At the r²SCAN+rVV10 level, a gain peak (mostly the symmetric C-H stretch of CH3 bonded to Hf) in the infrared difference spectrum (after less before, reacting groups only, field normal to the surface, 20 cm-1 line width) of the step O-H* + HfCp2Me2 → O-Hf(C5H5)2Me* + CH4 on (101)-oriented alpha-cristobalite SiO₂ with 4.9 Q3 Si-OH surface sites per nm² (cell covering 1.6 square nanometres) (remark: such values missed their lab check in r2SCAN+rVV10; the product may have lower forms) shows a vibrational frequency in the harmonic approximation of 2971 1/cm.
According to r²SCAN with HSE06 band edges, a palladium substitutional on hafnium in HfZrO₄ (Cmmm) (under the most favourable growth conditions for the dopant, Δμ_Pd = -0.08 eV and Δμ_Hf = -9.21 eV relative to the elemental phases) (remark: the host itself is unstable; the chemical potentials are unsure; not checked against measurements) has a defect formation energy ΔH_D,q (q = 0, E_F = E_V) of 1.47 eV, a defect formation energy ΔH_D,q (q = -1, E_F = E_V) of 3.84 eV, a defect formation energy ΔH_D,q (q = -2, E_F = E_V) of 6.41 eV, a defect formation energy ΔH_D,q (q = -3, E_F = E_V) of 10.42 eV, a defect formation energy ΔH_D,q (q = -4, E_F = E_V) of 14.68 eV and a formation energy with the Fermi level at midgap of 1.11 eV.
According to r²SCAN+rVV10, Y-V co-doped m-HfO₂ (P21/c), 6.25 cat% Y and 6.25 cat% V (no applied stress, one SQS realization with cell contents Hf₂₈Y₂V₂O₆₄) has an effective coordination number around Y of 6.6, a mean bond length at Y sites of 2.246 angstrom, an effective coordination number around Hf of 6.6, a mean bond length at Hf sites of 2.120 angstrom, an effective coordination number around V of 4.4 and a mean bond length at V sites of 1.828 angstrom.
At the DFT-HSE06 level, freestanding monolayer h-BN with Zr substituted at the B site (remark: such sites, shapes and spins missed their lab check) shows a net spin magnetic moment (q = -1) of 2 μB, a distance from Zr to the nearest N atom, charge state q = -1 of 2.08 angstrom and a Bader charge of Zr for the defect in charge state -1 of 1.18 e.
According to r²SCAN+rVV10, a C atom (in CH2; bonded to 2 H, and to 3 W of the surface) of the adsorbed product of the step Me* → CH2* + H* (earlier: Me is adsorbed alone) on adsorbate-free W(110) (θ = 0.88 nm⁻²) (remark: the product may have lower forms) has a smallest bonded C–H distance of 1.10 angstrom, a longest C–H bond length of 1.16 angstrom, a min. C-W bond length (to surface) of 2.17 angstrom, a length of the longest bond from carbon to surface tungsten of 2.35 angstrom and a z coordinate relative to the highest non-hydrogen atom of the slab without adsorbate of 1.5 angstrom.
According to DFT-HSE06, substitutional Ga on the Si site near the interface of Si₃N₄ on the polar faces of Al₀.₂₅Ga₀.₇₅N (0.8 Å into the amorphous Si3N4 from interface 2, the N face, (000-1), of Al0.25Ga0.75N against Si3N4, at a site bonded to 4 N) (remark: one site in one model; this method missed its lab check) has a 14N isotropic hyperfine interaction at the main spin-bearing atom, charge state 0 of 35.9 MHz.
According to r²SCAN+rVV10, the boron interstitial in rhombohedral MoS₂ (remark: the spin is unsure; a lower state may be missing) has a number of unpaired electrons in the -2 charge state of 1.
According to r²SCAN-D4//ωB97X-D3(BJ), the product-side complex on the gas-phase ligand-exchange pathway from Ta(CH₃)₃Br₂ + Al(CH₃)₃ to Ta(CH₃)₄Br + Al(CH₃)₂Br (spin multiplicity 1) (remark: not checked against measurements) has a relative enthalpy at 298 K (vs. separated reactants) of -54.4 kJ/mol.
According to ωB97X-D3(BJ), the ligand redistribution GeH₄(g) + SiCl₄(g) → GeH₃Cl(g) + SiHCl₃(g) has a length of the new germanium–chlorine bond in the first reaction product of 2.15 angstrom, a Mayer bond order of the first product's new germanium–chlorine bond of 1.01, a charge on Ge in the first product from Hirshfeld population analysis of 0.33 e, a Si–H internuclear separation for the new bond in the second-listed product of 1.47 angstrom, a Mayer bond order of the new Si-H bond in the second product of 0.94 and a q(Si) (Hirshfeld, second product) of 0.35 e.
According to LAK on r²SCAN geometries, an In atom (bonded to 5 O at 2.07 to 2.19 Å) in amorphous mixed oxide of indium, gallium and zinc in the atomic proportions 2:3:1 (defect-free quenched configuration #8) (remark: such values missed their lab check, which had only other elements; a learned potential made the glass) has a ¹¹⁵In quadrupole coupling C_Q (eQV_zz/h) of 181 MHz.
According to r²SCAN on HSE06 geometries, a fluorine substitutional on oxygen paired with an aluminum substitutional on titanium in tetragonal SrTiO₃ (I4/mcm) (charge +1, spin 1/2, on the O site with 4 Sr and 2 Ti at a mean 2.49 Å, about C1 symmetry, nucleus: O with 1 Al at 1.87 Å, 1 Ti at 2.18 Å and 3 Sr at 2.72 to 2.82 Å, with the most spin, mean of 2 alike) (remark: some of the distortion may be the host's own) has an eQV_zz/h at the ¹⁷O nucleus of -6.75 MHz and an atomic spin population (Voronoi partitioning) of 0.414 electrons.
At the r²SCAN+rVV10 level, an O vacancy near the interface between amorphous Al₂O₃ and monolayer MoS₂, Al₂O₃ on top (3.7 Å deep in the a-Al₂O₃ layer measured from interface 1, bonded to 3 Al) (remark: one site in one model; one charge is only metastable; not converged with the cell's size; the same calculation in HSE06 missed its lab check) shows an E_t − E_V (+1/0, ML MoS₂) of 2.20 eV.